| crystal | symmetry | case | functional | remark | result |
|---|---|---|---|---|---|
| BaAuGe | - | (11-20) film, about 9 Å thick (on the ordered crystal's own axes), with La for the outermost Ba | PBEsol | - | average DOS within approximately ±0.2 eV of the Fermi level 0.805 states/eV per atom |
| Lu3Pd4 | R-3 | - | HSE06 | - | average DOS within approximately ±0.4 eV of the Fermi level 0.371 states/eV per atom |
| AlSeO4F | P-1 | neutral F vacancy, 28-atom cell, from the pure elements | optPBE-vdW | doubtful: it includes the strain energy of another functional's geometry | formation enthalpy 5.09 eV |
| HfZrCSb | P63mc | neutral Sb vacancy defect (Vac_Sb), 32 atoms per supercell | r2SCAN | - | average DOS within approximately ±0.4 eV of the Fermi level 0.474 states/eV per atom |
| ordered PbS0.75Se0.25 | Cmmm | neutral Se vacancy defect (Vac_Se), supercell size: 32 atoms, reference: pure elements | PBEsol | - | formation enthalpy 2.11 eV |
| Pt3Ni | - | slab model of the (100) surface, thickness: approx. 8 Å | PBEsol | - | a 3.827 angstrom; cell parameter along the b axis 7.641 angstrom; average nearest-neighbor distance ⟨dNN⟩ 2.627 angstrom; thickness t measured between outermost atomic centres 5.662 angstrom |
| Ga3AlBAs5 | Cm | (010) surface, 3.9 Å film | sX-LDA | - | calculated direct band gap 2.188 eV |
| MgHfPtZn | F-43m | neutral N interstitial, 32-atom cell, from the pure elements | HSE06 | doubtful: it includes the strain energy of another functional's geometry | formation enthalpy -0.34 eV |
| Pt4CuAl3(100) | Fmmm | film thickness 9.9 Å | PET-OMAD-S (machine-learned potential) | - | surface energy 1.73 J/m^2 |
| Nb4Pd5 | I4/mmm | - | r2SCAN+SOC | - | average DOS within approximately ±0.4 eV of the Fermi level 0.785 states/eV per atom |
| AgNiO2(100) | C2/m | film thickness 10.4 Å | r2SCAN+rVV10 | - | E_vac − E_CBM 5.23 eV |
| Ba4SrAu2O8 | I4/mmm | neutral H interstitial (H_i), supercell size: 60 atoms, reference: pure elements | HSE06 | doubtful: it includes the strain energy of another functional's geometry | formation enthalpy 2.31 eV |
| TaW3S4Se4 | Cm | - | r2SCAN+D3(BJ) | - | a 25.32 angstrom; cell parameter along the b axis 3.276 angstrom; lattice constant c 5.667 angstrom; angle β between the conventional lattice vectors a and c 95.18 ° |
| Sn3Se3S | - | two-dimensional structure | HSE06 | - | E_vac − E_CBM 4.51 eV |
| Ca2Pd3(110) | Cmce | film thickness 9.4 Å | MS-PBEl | - | average DOS within approximately ±0.2 eV of the Fermi level 0.462 states/eV per atom |
| RuNbO4(110) | I41md | film thickness 7.2 Å | HISS | - | ionization energy 7.92 eV |